r2SCAN run on CuBeTiPN4 (I-4) finished: shear modulus = 90 GPa, Young's modulus = 235 GPa
r2SCAN run on Al2YLaO6 (Imm2, No. 44) finished: shear modulus = 122 GPa, Young's modulus = 306 GPa
r²SCAN+U+rVV10 run on VAgI3 (R3c, No. 161) finished: shear modulus = 14 GPa, Young's modulus = 37 GPa
r2SCAN run on Mn4MoC2 (C2/c, No. 15) finished: shear modulus = 75 GPa, Young's modulus = 193 GPa
r2SCAN run on CaCl2F8 (C2/c, No. 15) finished: shear modulus = 9 GPa, Young's modulus = 24 GPa
r²SCAN+U run on Mg3CuO4 (Cmmm, No. 65) finished: shear modulus = 108 GPa, Young's modulus = 266 GPa
r2SCAN run on AlMgH5 (P21/c, No. 14) finished: shear modulus = 34 GPa, Young's modulus = 82 GPa
r2SCAN run on MoLaN3 (C2/c, No. 15) finished: shear modulus = 38 GPa, Young's modulus = 100 GPa
r2SCAN run on Nb2Sc3Ge3 (P63/mcm, No. 193) finished: shear modulus = 83 GPa, Young's modulus = 204 GPa
r²SCAN+rVV10 run on Sn2CaAs2 (R-3m, No. 166) finished: shear modulus = 36 GPa, Young's modulus = 86 GPa
r²SCAN+U run on V3Fe2ZnO11 (P-1, No. 2) finished: shear modulus = 39 GPa, Young's modulus = 103 GPa
r2SCAN run on VO2F (P1, No. 1) finished: shear modulus = 42 GPa, Young's modulus = 86 GPa
r2SCAN run on AlGaInMnTi4 (Pmmm, No. 47) finished: shear modulus = 46 GPa, Young's modulus = 121 GPa
r2SCAN run on Cr2BaAs2 (I4/mmm, No. 139) finished: shear modulus = 30 GPa, Young's modulus = 76 GPa
r2SCAN run on MnCa3N3 (Cmcm, No. 63) finished: shear modulus = 56 GPa, Young's modulus = 141 GPa
r2SCAN run on Y2NbPd9 (P4/mmm) finished: shear modulus = 75 GPa, Young's modulus = 195 GPa